AlGaS2F2 (space group Pm) by RPA@r2SCAN => enthalpy of mixing ΔH_mix from the P3m1 end members GaSF and AlSF -2.607 meV per atom
AlF4Ga3S4 (space group No. 156) by SCAN (remark: doubtful: it includes the strain energy of another functional's geometry) => enthalpy of mixing ΔH_mix from the P3m1 end members GaSF and AlSF 0.508 meV per atom